Simulation summary

Within HSE06 on r2SCAN geometries, a Ga atom (bonded to 5 O; 4.00 Å from the defect) at an O vacancy holding one H (charge +1; as H on metal; the missing O was bonded to 1 Ga and 3 Zn; nearest metals Zn at 1.8 Å, Zn at 1.9 Å, Zn at 2.6 Å, Ga at 3.0 Å and In at 3.4 Å) in amorphous InGaZnO4 (remark: such values missed their lab check; a learned potential made the glass; the sign means little, as η is near 1) is found to have a quadrupole coupling C_Q of ⁷¹Ga of 11.2 MHz.